formula	case	functional	remark	result
AlN	S incorporated on the N sublattice next to Zr incorporated on the Al sublattice, charge 0, spin 1, about C3v symmetry, nucleus: S with 3 Al at 2.19 Å and 1 Zr at 2.43 Å, part of the defect, 2.43 Å from the atom with the most spin	DD-PBE0 on HSE06 geometries	-	³³S nuclear quadrupole coupling constant 3.65 MHz; net spin within the atom's Voronoi cell 0.141 electrons
monoclinic HfO2	S incorporated on the O sublattice next to a H interstitial defect, charge 0, spin 1/2, on the O site with 3 Hf at a mean 2.08 Å, about C1 symmetry, nucleus: S with 1 H at 1.84 Å and 3 Hf at 2.39 to 2.57 Å, part of the defect, 1.84 Å from the atom with the most spin	PBEsol on HSE06 geometries	this charge is never the stable one	³³S nuclear quadrupole coupling constant -19.6 MHz; net spin within the atom's Voronoi cell 0.288 electrons
GaN	S incorporated on the N sublattice next to a Ga vacancy defect, charge -1, spin 1/2, about C1 symmetry, nucleus: S with 3 Ga at 2.24 to 2.27 Å, part of the defect, 3.08 Å from the atom with the most spin	r2SCAN on HSE06 geometries	-	³³S nuclear quadrupole coupling constant 6.27 MHz; net spin within the atom's Voronoi cell 0.024 electrons
alpha-quartz SiO2	As incorporated on the Si sublattice next to S incorporated on the O sublattice, charge 0, spin 1/2, about C1 symmetry, nucleus: S with 1 Si at 2.07 Å and 1 As at 2.34 Å, part of the defect and with the most spin	HSE06	-	³³S nuclear quadrupole coupling constant 27.9 MHz; quadrupolar asymmetry parameter η_Q 0.56; net spin within the atom's Voronoi cell 0.438 electrons; site-projected net spin of s character (PAW sphere) 0.010 electrons; spin-up minus spin-down p occupation in the atom's PAW sphere 0.293 electrons; N_d↑ − N_d↓ in the atom's PAW sphere 0.001 electrons